Computed values

According to GGA-PBEsol, Fe2Ni3 in C2/m has a lattice constant a of 8.199 Å, a lattice constant b of 2.472 Å, a lattice constant c of 6.070 Å, a density of 8.916 g/cm³, a mean distance to the nearest neighbour of 2.448 Å and a β of the conventional cell of 119.4 °.
According to GGA-PBE, a (001) film of GeO2 (about 9 Å thick, with Te for the outermost O) has a work function of 5.74 eV.